Computed values

ZnSc2O4 spinel was studied in GGA-PBE, where its single-crystal elastic constant C44 equals 87.53 GPa, its Poisson's ratio (Voigt–Reuss–Hill average) equals 0.286, its longitudinal wave velocity of the polycrystalline aggregate equals 7.617 km/s, its transverse wave speed c_T in a polycrystalline solid equals 4.172 km/s and its θ_D from elastic constants equals 600.9 K.
tetragonal PdCuTi4 (P4/mmm, tetragonal) was studied in GGA-PBE, where its ρ_calc equals 5.441 g cm⁻³, its average nearest-neighbor distance equals 2.603 Å, its lattice parameter a equals 4.397 Å, its cell parameter along the c axis equals 5.707 Å and its average Ti-site bond length (10 nearest neighbors) equals 2.863 Å.
hexagonal Ti2SeS (P-6m2, hexagonal) was studied in PET-OMat-S (machine-learned potential), where its formation energy per atom equals -1.26 eV/atom.
Within Stillinger-Weber (force field), trigonal CdHgZnSe3 (P3m1, trigonal) is found to have a V/N of 26.0 A^3/atom.
Within GGA-PBE, monoclinic sodium zinc orthosilicate (Pc, monoclinic) is found to have a calculated direct band gap of 3.334 eV.
Within GFN1-xTB (tight binding), rhombohedral Ge3Si7 (R3m, rhombohedral) is found to have a V/N of 22.7 A^3/atom.
hexagonal K5AgSe3 (P-62m, hexagonal) (+0.75% biaxial strain in the (0001) plane) was studied in PET-OMat-S (machine-learned potential), where its V/N equals 38.4 A^3/atom.
trigonal PbSi4C3Ge2 (P3m1, trigonal) was studied in DFT-LDA, where its DOS near E_F (about ±0.2 eV) equals 0.178 states/eV per atom.